- SiO2(101) (α-cristobalite) with a surface hydroxyl density of 4.9 nm⁻² in the form of single silanols, etch step (*NH)3SiF + HCl(g) → (*NH)2SiClF + *NH2 (HCl breaking the Si-N back bond; NH in place of three of the site's O neighbours), 1.63 nm² cell: r²SCAN+rVV10 new silicon–chlorine bond length in the product 2.08 Å, new nitrogen–hydrogen bond length in the product 1.01 Å
- Si(100)-(2×1) surface with every surface dimer terminated by one Cl per atom, etch step (*O)2(*SiCl)SiCl + HCl(g) → (*O)2SiCl2 + *SiHCl (HCl breaking the Si-Si dimer bond; O inserted in two of its back bonds), 1.18 nm² cell: r²SCAN+rVV10 new silicon–chlorine bond length in the product 2.01 Å, new silicon–hydrogen bond length in the product 1.47 Å
- Si0.5Ge0.5(100)-(2×1) with the dangling bond of each dimer atom saturated by one H, reaction Si-H* + HfCl4 → Si-Cl* + HfHCl3, 1.22 nm² cell: r²SCAN+rVV10 (remark: one random arrangement of the alloy) interatomic distance across the newly formed Si–Cl bond in the relaxed product 2.08 Å
- amorphous Si3N4 terminated with 4.3 F atoms and 4.3 NH groups per nm², etch step (*N)2SiF2 + HCl(g) → (*N)SiClF2 + *NH (HCl breaking the Si-N back bond; once the site has reacted with 1 HF), at the Si that starts bonded to F at 1.58, F at 1.58, N at 1.72 and N at 1.74 Å, whose 1.72 Å bond breaks, 1.16 nm² cell: r²SCAN+rVV10 (remark: its edge-sharing tetrahedra may be unusually reactive; one patch of a glass that a learned potential made; one site of one small amorphous model; the surface is metastable, as it has a lower form) interatomic distance between the newly bonded Si and Cl atoms in the product 2.04 Å, interatomic distance between the newly bonded N and H atoms in the product 1.01 Å